DFT results

TaNbP₂ [P1] | DFT (PBE) (remark: doubtful: it includes the strain energy of another functional's geometry) | energy relative to the C2 order: -0.245 meV/atom
ZrVC₂ [P4/mmm] | DFT (r2SCAN) | volume: 11.1 Å³/atom
In2ScAlO6 [P4/mmm] | MACE-MPA-0 (machine-learned potential) (remark: without LO-TO splitting) | top optical phonon: 757 cm-1
Nb₃SnS₈ [R3m] | DFT (LDA) | density of states within about 0.4 eV of the Fermi level: 0.540 states/eV per atom
beta-Ge3N4 [P63/m] | DFT (PBEsol) (remark: doubtful) | hole mass (harmonic mean over directions): 5.438 m_e
PtCoO₂ delafossite | SevenNet-0 (machine-learned potential) | volume: 10.6 Å³/atom
KSi₃VO₉ [P6̄c2] | DFT (r2SCAN) | largest spin moment on one atom: 0.000 μB
Li₂TiO₃ [C2/c], -0.8% biaxial strain in the (001) plane | rigid-ion Morse (force field) | energy relative to the unstrained cell: 0.984 meV/atom | mean in-plane stress, positive in tension: -2.241 GPa
Ga₂SSeTe, two-dimensional crystal, on the lattice of Sb2SSeTe | DFT (PBE) (remark: doubtful) | work function: 6.03 eV
Zr₁₀AlPb₆Sn [P3̄1m] | DFT (r2SCAN) | volume: 22.7 Å³/atom
SnSi₄ [R3̄m] | DFT (PBE) | lattice constant a: 4.029 Å | lattice constant c: 49.59 Å | density: 3.302 g/cm³ | mean distance to the nearest neighbour: 2.411 Å | shortest distance from Sn to its first shell of neighbours: 2.534 Å | longest distance from Sn to its first shell of neighbours: 2.622 Å
PtAu [Pm3̄m] | DFT (PBE) | density of states within about 0.2 eV of the Fermi level: 0.759 states/eV per atom | mean Fermi velocity: 4.539 10⁵ m/s | shear modulus (Hill average): 35.90 GPa | Young's modulus (Hill average): 101.1 GPa | energy relative to the CuPt type structure: 74.72 meV/atom